We ran r2SCAN on the W$_2$MoVO$_8$(100) surface (Cmm2) (10.2 Å film) (remark: doubtful) and found that its magnetic moment per atom is 0.14 μB/atom. When Co$_3$PtNi$_2$ (P3m1) is calculated with r2SCAN, the magnetic moment per atom is 1.23 μB/atom. When Sc$_2$MnRh$_3$ (Cmmm) is calculated with optB88-vdW, the magnetic moment per atom is 0.74 μB/atom. When a (101) slab of CoAu$_5$ (about 11 Å thick ({331} on the underlying cubic axes), with Ag for the outermost Au) is calculated with PBEsol, the magnetic moment per atom is 0.31 μB/atom.